r2SCAN meta-GGA gives GaP (F-43m) with Zn on 3.12% of the Ga sites (7.7×10²⁰ cm⁻³) (periodic array of neutral dopants, at the undoped r2SCAN lattice, no spin-orbit coupling) (remark: not checked against measurements) a band velocity relative to the undoped band's (corrected for the array's band folding, at the Fermi surface) of 0.99, a spectral weight kept by the unfolded band (at the Fermi surface) of 94 %, a share of the band on Zn (at the Fermi surface) of 2.7 % and a share of the band on the replaced atom before doping (at the Fermi surface) of 0.8 %. TASK on r2SCAN geometries predicts that Y-doped InGaZnO4 (R3m, 11.1% of Ga sites substituted, 1.4×10²¹ cm⁻³) (crystal with separate Ga and Zn layers, neutral dopants in a periodic supercell, undoped r2SCAN lattice parameters, without SOC) (remark: not checked against measurements) has a band velocity relative to the undoped band's (corrected for the array's band folding, conduction band, at the level that one electron per dopant would reach) of 1, a spectral weight kept by the unfolded band (conduction band, at the level that one electron per dopant would reach) of 94 %, a share of the band on Y (conduction band, at the level that one electron per dopant would reach) of 1.0 % and a share of the band on the replaced atom before doping (conduction band, at the level that one electron per dopant would reach) of 2.1 %. r2SCAN on r2SCAN+rVV10 geometries predicts that 2H-MoS2 (space group P63/mmc) doped with 2.3×10²¹ cm⁻³ tellurium occupying 6.25% of the sulfur sites (non-SOC calculation, bulk layered phase, ordered array of charge-neutral dopants, undoped lattice constants from r2SCAN+rVV10) (remark: not checked against measurements) has a band velocity relative to the undoped band's (corrected for the array's band folding, conduction band, at the level that one electron per dopant would reach) of 1.1, a spectral weight kept by the unfolded band (conduction band, at the level that one electron per dopant would reach) of 90 %, a share of the band on Te (conduction band, at the level that one electron per dopant would reach) of 3.8 % and a share of the band on the replaced atom before doping (conduction band, at the level that one electron per dopant would reach) of 1.8 %. r2SCAN meta-GGA predicts that InP (F-43m) with As on 1.56% of the P sites (3.1×10²⁰ cm⁻³) (periodic array of neutral dopants, at the undoped r2SCAN+rVV10 lattice, no spin-orbit coupling) (remark: not checked against measurements) has a band velocity relative to the undoped band's (corrected for the array's band folding, conduction band, at the level that one electron per dopant would reach) of 1, a spectral weight kept by the unfolded band (conduction band, at the level that one electron per dopant would reach) of 100 %, a share of the band on As (conduction band, at the level that one electron per dopant would reach) of 0.5 % and a share of the band on the replaced atom before doping (conduction band, at the level that one electron per dopant would reach) of 0.6 %. r2SCAN meta-GGA gives GaN in the P63mc structure containing 6.1×10²⁰ antimony impurities per cubic centimeter on 1.39% of the nitrogen lattice positions (periodically doped with neutral impurities, r2SCAN cell parameters from before doping, excluding SOC) (remark: not checked against measurements) a band velocity relative to the undoped band's (corrected for the array's band folding, conduction band, at the level that one electron per dopant would reach) of 0.99, a spectral weight kept by the unfolded band (conduction band, at the level that one electron per dopant would reach) of 95 %, a share of the band on Sb (conduction band, at the level that one electron per dopant would reach) of 0.7 % and a share of the band on the replaced atom before doping (conduction band, at the level that one electron per dopant would reach) of 0.9 %. LAK on r2SCAN geometries predicts that Mg-doped GaAlAs2 (P-4m2, 6.25% of Ga sites substituted, 6.8×10²⁰ cm⁻³) (chemically ordered alloy, periodic neutral impurities, r2SCAN lattice of the undoped host, spin-orbit coupling neglected) (remark: not checked against measurements) has a band velocity relative to the undoped band's (corrected for the array's band folding, at the Fermi surface) of 0.95, a spectral weight kept by the unfolded band (at the Fermi surface) of 94 %, a share of the band on Mg (at the Fermi surface) of 0.7 % and a share of the band on the replaced atom before doping (at the Fermi surface) of 0.9 %. r2SCAN meta-GGA gives anatase TiO2 (I41/amd) with Ta on 6.25% of the Ti sites (1.8×10²¹ cm⁻³) (periodic array of neutral dopants, at the undoped r2SCAN lattice, no spin-orbit coupling) (remark: not checked against measurements) a band velocity relative to the undoped band's (corrected for the array's band folding, at the Fermi surface) of 1.01, a spectral weight kept by the unfolded band (at the Fermi surface) of 99 %, a share of the band on Ta (at the Fermi surface) of 2.5 % and a share of the band on the replaced atom before doping (at the Fermi surface) of 6.0 %. r2SCAN meta-GGA predicts that In-site-doped InP (F-43m) with 3.1×10²⁰ Ga atoms per cm³ (1.56% of that sublattice) (regular array of uncharged dopant atoms, r2SCAN+rVV10-optimized cell of the undoped host, spin-orbit effects omitted) (remark: not checked against measurements) has a band velocity relative to the undoped band's (corrected for the array's band folding, conduction band, at the level that one electron per dopant would reach) of 1, a spectral weight kept by the unfolded band (conduction band, at the level that one electron per dopant would reach) of 99 %, a share of the band on Ga (conduction band, at the level that one electron per dopant would reach) of 1.8 % and a share of the band on the replaced atom before doping (conduction band, at the level that one electron per dopant would reach) of 0.9 %. r2SCAN meta-GGA predicts that diamond (Fd-3m) with 0.781% of the C atoms replaced by Si (1.4×10²¹ cm⁻³) (periodically doped with neutral impurities, r2SCAN cell parameters from before doping, excluding SOC) (remark: not checked against measurements) has a band velocity relative to the undoped band's (corrected for the array's band folding, conduction band, at the level that one electron per dopant would reach) of 1, a spectral weight kept by the unfolded band (conduction band, at the level that one electron per dopant would reach) of 94 %, a share of the band on Si (conduction band, at the level that one electron per dopant would reach) of 1.8 % and a share of the band on the replaced atom before doping (conduction band, at the level that one electron per dopant would reach) of 0.8 %. HSE06 on r2SCAN geometries gives cubic BN (F-43m) with S on 1.56% of the N sites (1.3×10²¹ cm⁻³) (periodic array of neutral dopants, at the undoped r2SCAN lattice, no spin-orbit coupling) (remark: not checked against measurements) a band velocity relative to the undoped band's (corrected for the array's band folding, at the Fermi surface) of 0.99, a spectral weight kept by the unfolded band (at the Fermi surface) of 97 %, a share of the band on S (at the Fermi surface) of 5.0 % and a share of the band on the replaced atom before doping (at the Fermi surface) of 0.6 %. HSE06 on r2SCAN geometries predicts that heavily silicon-doped AlP (F-43m, 1.5×10²¹ dopant atoms/cm³ on 6.25% of the aluminum sites) (periodically doped with neutral impurities, r2SCAN cell parameters from before doping, excluding SOC) (remark: not checked against measurements) has a band velocity relative to the undoped band's (corrected for the array's band folding, at the Fermi surface) of 0.96, a spectral weight kept by the unfolded band (at the Fermi surface) of 94 %, a share of the band on Si (at the Fermi surface) of 8.6 % and a share of the band on the replaced atom before doping (at the Fermi surface) of 3.6 %. r2SCAN meta-GGA gives In-site-doped InSb (F-43m) with 2.3×10²⁰ Cd atoms per cm³ (1.56% of that sublattice) (regular array of uncharged dopant atoms, r2SCAN+rVV10-optimized cell of the undoped host, spin-orbit effects omitted) (remark: not checked against measurements) a band velocity relative to the undoped band's (corrected for the array's band folding, at the Fermi surface) of 0.99, a spectral weight kept by the unfolded band (at the Fermi surface) of 97 %, a share of the band on Cd (at the Fermi surface) of 0.9 % and a share of the band on the replaced atom before doping (at the Fermi surface) of 0.3 %. TASK on r2SCAN geometries predicts that B-doped Si3Ge (P-4m2, 1.04% of Si sites substituted, 3.8×10²⁰ cm⁻³) (ordered alloy, periodic charge-neutral dopants, site bordering 4 Si, lattice of the undoped alloy from r2SCAN, site point group -42m, no spin-orbit coupling) (remark: not checked against measurements; another form is close in energy, and other methods may prefer it) has a band velocity relative to the undoped band's (corrected for the array's band folding, at the Fermi surface) of 1, a spectral weight kept by the unfolded band (at the Fermi surface) of 99 %, a share of the band on B (at the Fermi surface) of 1.1 % and a share of the band on the replaced atom before doping (at the Fermi surface) of 0.7 %. HSE06 on r2SCAN geometries gives Sb-site-doped InSb (F-43m) with 4.5×10²⁰ Sn atoms per cm³ (3.12% of that sublattice) (regular array of uncharged dopant atoms, r2SCAN+rVV10-optimized cell of the undoped host, spin-orbit effects omitted) (remark: not checked against measurements) a band velocity relative to the undoped band's (corrected for the array's band folding, at the Fermi surface) of 1.01, a spectral weight kept by the unfolded band (at the Fermi surface) of 90 %, a share of the band on Sn (at the Fermi surface) of 5.5 % and a share of the band on the replaced atom before doping (at the Fermi surface) of 2.5 %. HSE06 on r2SCAN geometries predicts that InAs (F-43m) with Y on 3.12% of the In sites (5.6×10²⁰ cm⁻³) (periodic array of neutral dopants, at the undoped r2SCAN+rVV10 lattice, no spin-orbit coupling) (remark: not checked against measurements) has a band velocity relative to the undoped band's (corrected for the array's band folding, conduction band, at the level that one electron per dopant would reach) of 0.96, a spectral weight kept by the unfolded band (conduction band, at the level that one electron per dopant would reach) of 90 %, a share of the band on Y (conduction band, at the level that one electron per dopant would reach) of 1.5 % and a share of the band on the replaced atom before doping (conduction band, at the level that one electron per dopant would reach) of 1.9 %. r2SCAN meta-GGA predicts that diamond (Fd-3m) with Ge on 1.56% of the C sites (2.8×10²¹ cm⁻³) (periodic array of neutral dopants, at the undoped r2SCAN lattice, no spin-orbit coupling) (remark: not checked against measurements) has a band velocity relative to the undoped band's (corrected for the array's band folding, conduction band, at the level that one electron per dopant would reach) of 0.98, a spectral weight kept by the unfolded band (conduction band, at the level that one electron per dopant would reach) of 89 %, a share of the band on Ge (conduction band, at the level that one electron per dopant would reach) of 2.4 % and a share of the band on the replaced atom before doping (conduction band, at the level that one electron per dopant would reach) of 1.6 %. HSE06 on r2SCAN geometries gives InN (hexagonal, P63mc) with 6.25% Te occupancy on the N site (2.0×10²¹ cm⁻³) (periodically doped with neutral impurities, r2SCAN cell parameters from before doping, excluding SOC) (remark: not checked against measurements) a band velocity relative to the undoped band's (corrected for the array's band folding, at the Fermi surface) of 1, a spectral weight kept by the unfolded band (at the Fermi surface) of 78 %, a share of the band on Te (at the Fermi surface) of 1.4 % and a share of the band on the replaced atom before doping (at the Fermi surface) of 3.8 %. LAK on r2SCAN geometries predicts that GaSb (F-43m) with Cd on 1.56% of the Ga sites (2.7×10²⁰ cm⁻³) (periodic array of neutral dopants, at the undoped r2SCAN+rVV10 lattice, no spin-orbit coupling) (remark: not checked against measurements) has a band velocity relative to the undoped band's (corrected for the array's band folding, at the Fermi surface) of 0.97, a spectral weight kept by the unfolded band (at the Fermi surface) of 92 %, a share of the band on Cd (at the Fermi surface) of 1.7 % and a share of the band on the replaced atom before doping (at the Fermi surface) of 0.4 %. HSE06 on r2SCAN geometries gives In-site-doped InSb (F-43m) with 4.5×10²⁰ Mg atoms per cm³ (3.12% of that sublattice) (regular array of uncharged dopant atoms, r2SCAN+rVV10-optimized cell of the undoped host, spin-orbit effects omitted) (remark: not checked against measurements) a band velocity relative to the undoped band's (corrected for the array's band folding, at the Fermi surface) of 0.98, a spectral weight kept by the unfolded band (at the Fermi surface) of 99 %, a share of the band on Mg (at the Fermi surface) of 0.2 % and a share of the band on the replaced atom before doping (at the Fermi surface) of 0.6 %. LAK on r2SCAN geometries gives GaAs (F-43m) with B on 3.12% of the Ga sites (6.9×10²⁰ cm⁻³) (periodic array of neutral dopants, at the undoped r2SCAN lattice, no spin-orbit coupling) (remark: not checked against measurements) a band velocity relative to the undoped band's (corrected for the array's band folding, conduction band, at the level that one electron per dopant would reach) of 0.97, a spectral weight kept by the unfolded band (conduction band, at the level that one electron per dopant would reach) of 83 %, a share of the band on B (conduction band, at the level that one electron per dopant would reach) of 4.3 % and a share of the band on the replaced atom before doping (conduction band, at the level that one electron per dopant would reach) of 1.9 %. LAK on r2SCAN geometries gives InGaZnO4:W (R3m) at a doping concentration of 4.9×10²⁰ cm⁻³ (4% of Zn replaced) (Ga and Zn on distinct layers, neutral supercell dopants, host r2SCAN lattice constants, 3m site symmetry, SOC neglected) (remark: not checked against measurements) a band velocity relative to the undoped band's (corrected for the array's band folding, at the Fermi surface) of 1.01, a spectral weight kept by the unfolded band (at the Fermi surface) of 97 %, a share of the band on W (at the Fermi surface) of 0.3 % and a share of the band on the replaced atom before doping (at the Fermi surface) of 0.3 %. TASK on r2SCAN geometries predicts that InAlP2 (space group P-4m2) with 12.5% of the Al atoms replaced by Si (1.4×10²¹ cm⁻³) (chemically ordered alloy, periodic neutral impurities, r2SCAN lattice of the undoped host, spin-orbit coupling neglected) (remark: not checked against measurements) has a band velocity relative to the undoped band's (corrected for the array's band folding, at the Fermi surface) of 0.92, a spectral weight kept by the unfolded band (at the Fermi surface) of 91 %, a share of the band on Si (at the Fermi surface) of 8.7 % and a share of the band on the replaced atom before doping (at the Fermi surface) of 2.3 %. LAK on r2SCAN geometries predicts that Cd-site-doped CdTe (F-43m) with 2.3×10²⁰ Li atoms per cm³ (1.56% of that sublattice) (regular array of uncharged dopant atoms, r2SCAN+rVV10-optimized cell of the undoped host, spin-orbit effects omitted) (remark: not checked against measurements) has a band velocity relative to the undoped band's (corrected for the array's band folding, at the Fermi surface) of 0.98, a spectral weight kept by the unfolded band (at the Fermi surface) of 98 %, a share of the band on Li (at the Fermi surface) of 0.2 % and a share of the band on the replaced atom before doping (at the Fermi surface) of 0.3 %. LAK on r2SCAN geometries gives heavily antimony-doped GaAs (F-43m, 1.4×10²¹ dopant atoms/cm³ on 6.25% of the arsenic sites) (periodically doped with neutral impurities, r2SCAN cell parameters from before doping, excluding SOC) (remark: not checked against measurements) a band velocity relative to the undoped band's (corrected for the array's band folding, conduction band, at the level that one electron per dopant would reach) of 1.01, a spectral weight kept by the unfolded band (conduction band, at the level that one electron per dopant would reach) of 97 %, a share of the band on Sb (conduction band, at the level that one electron per dopant would reach) of 2.8 % and a share of the band on the replaced atom before doping (conduction band, at the level that one electron per dopant would reach) of 2.4 %. HSE06 on r2SCAN geometries gives Se-doped GaAlAs2 (P-4m2, 3.12% of As sites substituted, 6.8×10²⁰ cm⁻³) (chemically ordered alloy, periodic neutral impurities, r2SCAN lattice of the undoped host, spin-orbit coupling neglected) (remark: not checked against measurements) a band velocity relative to the undoped band's (corrected for the array's band folding, at the Fermi surface) of 1, a spectral weight kept by the unfolded band (at the Fermi surface) of 95 %, a share of the band on Se (at the Fermi surface) of 2.7 % and a share of the band on the replaced atom before doping (at the Fermi surface) of 1.1 %. LAK on r2SCAN geometries predicts that Ge-site-doped SiGe (F-43m) with 3.7×10²⁰ Pb atoms per cm³ (1.56% of that sublattice) (chemically ordered alloy, periodic neutral impurities, r2SCAN lattice of the undoped host, spin-orbit coupling neglected) (remark: not checked against measurements) has a band velocity relative to the undoped band's (corrected for the array's band folding, conduction band, at the level that one electron per dopant would reach) of 1, a spectral weight kept by the unfolded band (conduction band, at the level that one electron per dopant would reach) of 98 %, a share of the band on Pb (conduction band, at the level that one electron per dopant would reach) of 1.1 % and a share of the band on the replaced atom before doping (conduction band, at the level that one electron per dopant would reach) of 0.8 %. HSE06 on r2SCAN geometries gives La-doped InGaZnO4 (R3m, 11.1% of Zn sites substituted, 1.4×10²¹ cm⁻³) (crystal with separate Ga and Zn layers, neutral dopants in a periodic supercell, undoped r2SCAN lattice parameters, without SOC) (remark: not checked against measurements) a band velocity relative to the undoped band's (corrected for the array's band folding, at the Fermi surface) of 1.02, a spectral weight kept by the unfolded band (at the Fermi surface) of 95 %, a share of the band on La (at the Fermi surface) of 0.9 % and a share of the band on the replaced atom before doping (at the Fermi surface) of 0.9 %. r2SCAN meta-GGA gives In-site-doped InP (F-43m) with 3.1×10²⁰ Al atoms per cm³ (1.56% of that sublattice) (regular array of uncharged dopant atoms, r2SCAN+rVV10-optimized cell of the undoped host, spin-orbit effects omitted) (remark: not checked against measurements) a band velocity relative to the undoped band's (corrected for the array's band folding, conduction band, at the level that one electron per dopant would reach) of 0.99, a spectral weight kept by the unfolded band (conduction band, at the level that one electron per dopant would reach) of 99 %, a share of the band on Al (conduction band, at the level that one electron per dopant would reach) of 0.5 % and a share of the band on the replaced atom before doping (conduction band, at the level that one electron per dopant would reach) of 0.9 %. LAK on r2SCAN+rVV10 geometries predicts that γ-polytype InSe (R3m) where Zn occupies 3.12% of the In sites, dopant density 5.3 × 10²⁰ cm⁻³ (bulk layered material, dopants in the neutral charge state, periodically repeated, on the site beside 3 Se and 1 In below the midplane of its layer (along z), pristine-host r2SCAN+rVV10 cell, 3m point symmetry, without SOC) (remark: not checked against measurements; another form is close in energy, and other methods may prefer it) has a band velocity relative to the undoped band's (corrected for the array's band folding, at the Fermi surface) of 0.97, a spectral weight kept by the unfolded band (at the Fermi surface) of 79 %, a share of the band on Zn (at the Fermi surface) of 3.9 % and a share of the band on the replaced atom before doping (at the Fermi surface) of 0.9 %. r2SCAN meta-GGA gives heavily silicon-doped AlAs (F-43m, 1.4×10²¹ dopant atoms/cm³ on 6.25% of the arsenic sites) (periodically doped with neutral impurities, r2SCAN cell parameters from before doping, excluding SOC) (remark: not checked against measurements; the mass is rough, as the band is strongly mixed) a band velocity relative to the undoped band's (corrected for the array's band folding, at the Fermi surface) of 1.03. LAK on r2SCAN geometries gives Be-doped InAlP2 (P-4m2, 3.12% of In sites substituted, 3.4×10²⁰ cm⁻³) (chemically ordered alloy, periodic neutral impurities, r2SCAN lattice of the undoped host, spin-orbit coupling neglected) (remark: not checked against measurements) a band velocity relative to the undoped band's (corrected for the array's band folding, at the Fermi surface) of 0.99, a spectral weight kept by the unfolded band (at the Fermi surface) of 97 %, a share of the band on Be (at the Fermi surface) of 0.5 % and a share of the band on the replaced atom before doping (at the Fermi surface) of 0.5 %. r2SCAN meta-GGA predicts that heavily beryllium-doped BP (F-43m, 1.3×10²¹ dopant atoms/cm³ on 3.12% of the boron sites) (periodically doped with neutral impurities, r2SCAN cell parameters from before doping, excluding SOC) (remark: not checked against measurements) has a band velocity relative to the undoped band's (corrected for the array's band folding, at the Fermi surface) of 0.98, a spectral weight kept by the unfolded band (at the Fermi surface) of 90 %, a share of the band on Be (at the Fermi surface) of 3.6 % and a share of the band on the replaced atom before doping (at the Fermi surface) of 1.4 %.